ordered Ga0.5In0.5P0.5As0.5 [Pmm2, orthorhombic], pressure: 2 GPa / PET-OMat-S (machine-learned potential) / V/N 24.3 A^3/atom
A15 V3Sn [Pm-3n, cubic], biaxially strained by -1% in the (111) plane / HSE06 hybrid DFT / N(E) within ~0.2 eV of EF 0.811 states/eV per atom / elastic strain energy 0.276 meV per atom / ⟨σ∥⟩ (tension positive) -0.776 GPa